Simulation summary

Sc-doped, O-deficient tetragonal ZrO2 (P42/nmc) with Sc on 6.25% of cation sites and compensating vacancies on 1.56% of O sites, polar-phase (001) in-plane lattice, ε∥ = -3%, this phase in its lowest-energy epitaxial orientation, single quasirandom Zr30Sc2O63 supercell; r2SCAN+rVV10; average Bader charge of Sc: 2.12 e; average Bader charge of Zr: 2.69 e; average Bader charge of O: -1.35 e